Formula; Symmetry; Case; Theory; Result
CsMn(CN)3; Fm-3m; at 300 K; r2SCAN meta-GGA; frequency at which the normalised accumulated lattice thermal conductivity reaches 90% 318 cm^-1
TbCu3Fe4O12; Im-3; at 300 K; r²SCAN+U; "frequency at which the normalised accumulated lattice thermal conductivity reaches 50% 63 cm^-1; frequency at which the normalised accumulated lattice thermal conductivity reaches 90% 278 cm^-1"
Gd3Sb5O12; I-43m, cubic; calculated at 300 K; r2SCAN meta-GGA; "frequency at which the normalised accumulated lattice thermal conductivity reaches 50% 35 cm^-1; frequency at which the normalised accumulated lattice thermal conductivity reaches 90% 123 cm^-1"
sodalite-type Cd4Al6O12S; -; calculated at 300 K; r2SCAN meta-GGA; "frequency at which the normalised accumulated lattice thermal conductivity reaches 50% 38 cm^-1; frequency at which the normalised accumulated lattice thermal conductivity reaches 90% 122 cm^-1"